Computed values

Crystal & Space group & Case & Theory & Remark & Result \\
\hline
ordered LiGeTa0.5Nb0.5O5 & P21/m & - & PBE0 & - & theoretical electronic band gap 5.90 eV \\
S2SeTe3Zn6 & P31m & - & vdW-DF-cx & doubtful: the gap is so narrow that the bands may be inverted & conduction-band effective mass 0.08 mₑ \\
corundum-type gallium(III) oxide & - & (0001) surface, 4.5 Å thick & revPBE & - & ionization energy 6.01 eV \\
Cs2SiF6 & Fm-3m & (110) surface, 12.5 Å film & PET-OMAD-S (machine-learned potential) & - & surface energy per unit area 0.14 J/m2 \\
Pb8SeS7 & - & sheet & PBEsol & - & conduction-band effective mass 0.14 mₑ \\
antimony oxybromide & P4/nmm & - & PBE+D3(BJ) & - & relative permittivity ε_r (electronic contribution, averaged over directions) 7.375; orientationally averaged refractive index in the long-wavelength limit 2.716 \\
CaMnSi & P4/nmm & Si-site Ga, site fraction 1/8 & LDA & - & density of electronic states g(E) within roughly 0.4 eV on either side of the Fermi level 0.751 states/eV per atom; spin polarization near the Fermi level -25.00 %; total magnetization of the cell 17.2 Bohr magnetons; largest local magnetic moment (spin contribution) 2.562 Bohr magnetons \\
thallium tetrafluoroaluminate & I4/mcm & - & PBE & - & theoretical largest energy gap near the Fermi level 4.284 eV; theoretical E_gap (HOMO-LUMO) 4.284 eV \\
MnRuP2 & Pmc21 & - & PBE & - & theoretical electronic band gap 0.00 eV \\
AlBi2FeO6 & R3 & - & PBEsol & not the ground state & largest local magnetic moment (spin contribution) 3.950 Bohr magnetons \\
hexagonal GaInO3 & P63/mmc & (10-10) surface, 8.6 Å thick & PBEsol+D3(BJ) & - & electron affinity χ 5.11 eV \\
As2In3P & I-4m2 & - & r2SCAN & - & E_f -0.38 eV per atom \\